DFT-PBEsol predicts that B2 MoW (space group Pm-3m) has a density of states within about 0.4 eV of the Fermi level of 0.538 states/eV per atom.
HSE06+D3(BJ) gives a neutral Sb-on-P antisite in SbP (space group P-1) (36-atom cell) (remark: doubtful: the cells may differ in a second way, such as a distortion that only some of them made, so their differences needn't come from the stated change) a density of states within about 0.4 eV of the Fermi level of 0.112 states/eV per atom.
r²SCAN+SOC gives the Mo_{Be}[0] defect (12-fold site) in Be12Mo (space group I4/mmm, No. 139) (cell size N_atoms = 52) a density of states within about 0.4 eV of the Fermi level of 0.204 states/eV per atom.
DFT-PBEsol predicts that Co7Al11Ge (space group P1) (close pair) has a density of states within about 0.4 eV of the Fermi level of 0.532 states/eV per atom and an interaction energy of the pair (negative for attraction) of 0.374 eV.